bare Pt(111), tetrakis(dimethylamido)hafnium adsorbed on a full inhibitor layer of aniline (bound by aniline → aniline*; 1.8 per nm²), 1.67 nm² cell
functional: r²SCAN+rVV10
shortest distance from the molecule's Hf to an inhibitor's N: 2.50 Å
height of the precursor Hf atom above the topmost heavy atom of the undisturbed layer: 2.4 Å
Bader charge of the adsorbate: 0.01 e

substitutional P on the Ta site 3.3 Å below the N-terminated ε-TaN(10-11) surface
functional: rev-vdW-DF2
Δz of P from the topmost clean-surface atoms (positive outward): -2.89 Å
Δr(P) relative to the lattice site: 0.53 Å
distance from the phosphorus atom to its nearest nitrogen neighbor: 1.77 Å
net Bader charge of P: 1.50 e
maximum atomic displacement d_max in the host: 0.40 Å

titanium at the coincidence-lattice interface of molybdenum (110) with the (0001) face of β-phase Si3N4, A = 1.05 nm² per solute, coincidence lattice of 15:2 surface meshes, azimuthal rotation 19.5°, Si3N4 strained by 3.6% and 1.5%
functional: RPBE
remark: the same calculation in r2SCAN missed its lab check; an idealized interface, with no sites tried inside the Si3N4; includes a transfer of charge that parted faces wouldn't have
Rice-Wang change in work of separation per solute atom, solute on the Si3N4 fracture surface (negative if embrittling): 0.06 eV

hydrogen interstitial defect in a-Ga-Zn-O, Ga/Zn = 1/2, realization no. 4 of the 156-atom cell
functional: r2SCAN
remark: a learned potential made the glass; not checked against measurements
mean energy over all O sites relative to the most stable form found, charge +1: 0.91 eV
spread (standard deviation) of the site energies over all O sites, charge state +1: 0.34 eV

Si adatom on Si/Ti-terminated C54 TiSi2(100), ideal cut, with a the shortest axis and c the longest
functional: r2SCAN
remark: not checked against measurements; a lower path may exist; this ideal face wouldn't be stable in equilibrium; the path runs obliquely to this direction
ν_0 along [0-11] from the Vineyard formula: 33 THz
magnitude of the imaginary frequency at the saddle point, along [0-11]: 1.9 THz

Ru(0001) (clean surface), surface Ru atom (bonded to 9 Ru, and to 2 C of the adsorbate; 0.1 Å above the adsorbate-free surface's top heavy atom) beside the adsorbed product of the step Pt(MeCp)Me3 → C9H15Pt* + H* (Pt(MeCp)Me3 dissociates at a C-H bond of the ring's methyl), surface coverage 0.99 nm⁻²
functional: RPBE ΔSCF on r²SCAN+rVV10 geometries
remark: its lab check passed, but had no case like this; the product may have lower forms
ruthenium 3d5/2 electron binding energy below the Fermi level after calibration against a single experimental peak: 279.68 eV
Ru 3d5/2 CLS relative to the substrate component: -0.32 eV

amorphous 2:1:1 indium-gallium-zinc oxide, O atom (bonded to 1 In, 1 Ga and 2 Zn at 1.88 to 2.48 Å), defect-free, melt-quenched sample 1
functional: r²SCAN with semicore states
remark: such values missed their lab check; a learned potential made the glass
¹⁷O quadrupolar coupling constant C_Q: 4.40 MHz

V_O in a-Ga-Zn-O (Ga:Zn = 1:1), 4-site average, 2 Ga + 2 Zn around O
functional: HSE06
remark: a learned potential made the glass; not checked against measurements
E_m,min for one vacancy hop, q = +2: 0.65 eV

SO2Cl2 → SOCl2 + O (gas phase)
functional: PBE0-D3(BJ)//ωB97X-D3(BJ)
remark: not checked against measurements
0 K bond dissociation energy: 3.98 eV

cubic Rh (space group Fm-3m), Cr substituting for Rh at the unstable stacking fault for 1/6[11-2] slip on (111)
functional: RPBE on r²SCAN geometries
remark: not checked against measurements
E_seg at the site nearest the fault plane, negative for binding: 0.050 eV
segregation energy at the lowest-energy site near the fault (negative = bound): -0.077 eV

beta-Ga2O3 (space group C2/m), F on O's site, threefold (two octahedral Ga neighbors) O site, charge +1, no free-carrier scattering, 1e20 defects/cm³, averaged over directions
functional: r²SCAN + T-matrix and Boltzmann transport
remark: this method missed its lab check on dopants that give free carriers; the defect's scattering is probably a little low
phonon heat conductivity at a temperature of 200 K: 28.9 W/m·K
phonon heat conductivity at a temperature of 400 K: 12.8 W/m·K
phonon heat conductivity at a temperature of 600 K: 8.35 W/m·K

amorphous 2:1:2 indium-gallium-zinc oxide, O atom (neighbours Ga at 1.81 Å (which has 4 O), In at 2.11 Å (5 O), In at 2.16 Å (5 O); 2.63 Å from the defect) at interstitial H (charge -1; as H on metal; nearest metals In at 1.8 Å, In at 2.0 Å, In at 3.0 Å, Ga at 3.0 Å and Zn at 3.2 Å)
functional: r2SCAN
remark: not checked against measurements; a learned potential made the glass; usually not the lowest form at this charge; without the cell's charged background, about 0.2 eV higher per unit of positive charge; with the core hole its sign may differ
O 1s XPS binding energy shift (initial-state approximation) referenced to the mean of all O sites in the defect-free film: -0.20 eV
initial-state O 1s core-level shift (CLS) from the same atom's binding energy in the pristine structure: -0.70 eV

intermediate in the gas-phase ligand-exchange reaction Al(CH3)2Cl + Al(C2H5)3 → Al(C2H5)(CH3)2 + Al(C2H5)2Cl, 2S+1 = 1, both reactant-side and product-side bonds present
functional: ωB97X-D3(BJ)
entropy relative to the separated reactants at 298 K and 1 bar: -199.7 J/(mol K)
Al–H bond length (additional bond between the reactants): 2.04 Å
Al-H Mayer bond order (extra bond between the reactants): 0.13
Hirshfeld fragment charge (first reactant): -0.03 e

the gas-phase reaction GaEtCl2 → GaEtCl + Cl
functional: a collision-limit estimate on ωB97M(2)//PBE0-D3(BJ)
remark: not checked against measurements
log10 of the upper limit to the high-pressure-limit rate constant (s⁻¹) at 200 °C: -29.6
log10 of the upper limit to the high-pressure-limit rate constant (s⁻¹) at 300 °C: -21.4
log10 of the upper limit to the high-pressure-limit rate constant (s⁻¹) at 400 °C: -15.6

hexagonal YMgPd (space group P-62m), after r2SCAN structural relaxation
functional: PBEsol
ρλ along the a axis at constant λ: 22.7 ×10⁻¹⁶ Ω m²
product of bulk resistivity and electron mean free path for current along c, with constant mean free path: 10.2 ×10⁻¹⁶ Ω m²
ρλ (constant λ, from direction-averaged σ): 16.2 ×10⁻¹⁶ Ω m²

dissociative electron ionisation of an isolated ZrO molecule into Zr⁺, neutral O and 2 outgoing electrons
functional: PBE0-D3(BJ)//ωB97X-D3(BJ)
remark: not checked against measurements; a ground state's spin is unsure; an atom's spin-orbit lowering may be too small
thermochemical onset at 0 K: 14.08 eV

single Hf vacancy in a freestanding 1T-HfS2 monolayer
functional: r²SCAN+rVV10
remark: one charge is never the lowest in HSE06 (negative U); such values missed their lab check
E(-/2-) - E_VBM: 1.06 eV
E_CBM - E(-/2-): 0.56 eV
CTL (-1/-2) w.r.t. vacuum: -5.65 eV

copper (111) surface, bare before adsorption, with 9.1 × 10¹⁴ Cl atoms/cm² adsorbed, A = 0.66 nm² per surface cell
functional: rev-vdW-DF2//r²SCAN+rVV10
remark: r2SCAN+rVV10 missed its lab check on level shifts
work function Φ: 6.00 eV
shift in work function (ΔΦ) caused by the surface modification: 0.94 eV

gaseous HfFCl3, name: trichlorofluorohafnium
functional: B2GP-PLYP-D3(BJ)//ωB97X-D3(BJ)
remark: not checked against measurements
vertical ionization energy: 11.92 eV
IE_ad: 11.50 eV
EA_v: 0.11 eV
EA_ad: 0.94 eV
E(neutral) − E(anion) at the anion's equilibrium geometry: 2.29 eV

single S-for-Ni substitution (site depth 3.8 Å) in Ni-terminated δ-Ni2Si(100), lattice constants ordered b < a < c, sulfur displaced from the site upon relaxation
functional: r²SCAN+rVV10 on rescaled rev-vdW-DF2 geometries
remark: the same calculation in rev-vdW-DF2 missed its lab check on pure metals; the clean slab may be magnetic
ΔE_subst with H2S(g) → S + H2(g) as the S source and ferromagnetic Ni(s) as the Ni sink: 1.91 eV

Y/Ta co-substituted anatase TiO2 with 1 Y and 1 Ta on the Ti sublattice per 16 f.u., relaxed to zero stress, lowest-energy configuration sampled, SG P1
functional: r²SCAN+rVV10
remark: not checked against measurements
average bond length d_av of Ti: 1.946 Å
Ti-site ECoN: 5.8
average bond length d_av of Y: 2.163 Å
Y-site ECoN: 5.8
average bond length d_av of Ta: 1.975 Å
Ta-site ECoN: 5.9

polar orthorhombic (Pca21) ZrO2, (111) film at +1% biaxial strain, single domain, axis 1 the long one and 3 along the polarization as counted from fluorite
functional: r²SCAN+rVV10
clamped-ion piezoelectric constant e33: 0.66 C/m2
ionic contribution to the piezoelectric coefficient e33: -2.23 C/m2
frozen-ion elastic constant C33: 415 GPa

Mo(110) (clean surface), C atom (bonded to H and 2 C, and to 2 Mo of the surface) of intact adsorbed PhSH, surface coverage 0.89 nm⁻²
functional: r²SCAN on r²SCAN+rVV10 geometries
remark: at best metastable, as a reacted form is lower
ground-state q_Bader(C): -0.26 e
Bader charge on core-ionised C, counting the hole's positive charge: -1.22 e
adsorbate Bader electron gain in the core-hole state (overstates charge transfer): 0.84

amorphous In-Zn oxide (In:Zn = 1:3), In atom (bonded to 5 O; to 6 O without the defect; 2.21 Å from the defect) at an O vacancy (charge 0; the missing O was bonded to 1 In and 3 Zn; nearest metals Zn at 1.7 Å, Zn at 1.9 Å, In at 2.2 Å, Zn at 2.4 Å and Zn at 3.1 Å)
functional: LAK on r²SCAN geometries
remark: such values missed their lab check, which had only other elements; a learned potential made the glass; it may ionize in a larger cell
¹¹⁵In NQCC (C_Q): 212 MHz